DFT results

Within r²SCAN on PBEsol geometries, randomly placed interstitial O atoms in CoSi in P213 (6.2 per 100 lattice sites, begun with parallel moments) (remark: this functional tends to overestimate metals' moments) is found to have a density of states at the Fermi level of 0.25 states/(eV atom).

Within PBEsol + non-self-consistent spin-orbit coupling on rescaled r²SCAN geometries, a freestanding [2-1-10]-oriented nanowire, 0.49 nm in diameter, of Pd2Al3 in No. 164 (5 atoms/cell, cell formula Al3Pd2) (remark: partly reconstructed from the ideal cut) is found to have a density of states at the Fermi level of 0.355 states/(eV atom).

Within r2SCAN, a freestanding [111]-oriented nanowire, 0.42 nm in diameter, of TaN in No. 225 (10 atoms/cell, cell formula Ta5N5) is found to have a density of states at the Fermi level (broadened, with the Fermi level inside its gap) of 0.000 states/(eV atom).

Within RPBE on rescaled r²SCAN geometries, a freestanding [2-1-10]-oriented nanowire, 0.98 nm in diameter, of Pt2Al3 in No. 164 (20 atoms/cell, cell formula Al12Pt8) (remark: partly reconstructed from the ideal cut) is found to have a density of states at the Fermi level of 0.447 states/(eV atom).

Randomly placed Mo atoms on Si sites in MoSi2 in I4/mmm (5.8 per 100 lattice sites, or 9% of the Si sites, begun with parallel moments) was studied in LDA on PBEsol geometries (remark: run without spin, though such a defect may be magnetic; relaxed without spin), where its density of states at the Fermi level equals 0.27 states/(eV atom).

A freestanding 0.84 nm (100) film of ScAl in No. 221 (5-layer slab, Al-terminated on both sides) was studied in PBEsol on rescaled r²SCAN geometries, where its density of states at the Fermi level equals 0.495 states/(eV atom).

Ir randomly substituted for Ta in Ta in No. 229 (12.0 defects per 100 lattice sites) was studied in PBEsol, where its density of states at the Fermi level equals 0.85 states/(eV atom).

A freestanding 1.83 nm (101) film of Al3Ti in No. 139 (D0₂₂ structure, 21 atomic layers, Al-terminated on both faces with the cut 0.87 Å above the next Al layer) was studied in PBEsol on rescaled r²SCAN geometries, where its density of states at the Fermi level equals 0.395 states/(eV atom).